Computed values

KScHf$_{2}$O$_{6}$ (space group P4/mmm) / SCAN (remark: doubtful: it includes the strain energy of another functional's geometry) / formation energy per atom: -3.32 eV atom⁻¹
Ni$_{2}$MnHg (space group Fm$\bar{3}$m) / DFT (PBE) / formation energy per atom: 0.11 eV atom⁻¹
Sn$_{3}$SiO$_{8}$ (space group Pmmm), Pmmm configuration, 0% heteroatomic pairs / DFT (PBE) / formation energy per atom: -1.74 eV atom⁻¹
CsTlBrF2 (space group Imm2) / PBEsol+D3(BJ) (remark: doubtful: it includes the strain energy of another functional's geometry) / formation energy per atom: -2.05 eV atom⁻¹
MgZn4Se5 (space group R3m) / DFT (PBE) / formation energy per atom: -0.81 eV atom⁻¹
TaNbCo$_{4}$ (space group P$\bar{6}$m2), ferromagnetic / DFT (PBEsol) (remark: doubtful: it includes the strain energy of another functional's geometry) / formation energy per atom: -0.22 eV atom⁻¹
MgCdZn$_{2}$O$_{4}$ (space group R3m) / MACE-MPA-0+D3(BJ) (machine-learned potential) / formation energy per atom: -1.75 eV atom⁻¹
Mn3NiSi2O8 (space group Imma) / PBE+U / formation energy per atom: -2.42 eV atom⁻¹